Simulation summary

| Formula | Space group | Theory | Bulk modulus [GPa] |
|---|---|---|---|
| GaAl2C | P6_3/mmc, No. 194 | DFT-r2SCAN | 115 |
| MnFeB3 | Cmcm, No. 63 | DFT-r2SCAN | 223 |
| Ra2Pt2Ag | Immm, No. 71 | DFT-PBEsol | 66 |
| Sc3TaN4 | Cmmm | DFT-r2SCAN | 248 |
| Sr2RuC18H18Br6 | P-1, No. 2 | r2SCAN+rVV10 | 42 |
| Mg6Pd3Sn | P4/mmm, No. 123 | DFT-r2SCAN | 64 |
| PaAsSe | P4/nmm, No. 129 | DFT-PBEsol | 108 |
| Mo2P4O15 | P2_1, No. 4 | r2SCAN+U | 40 |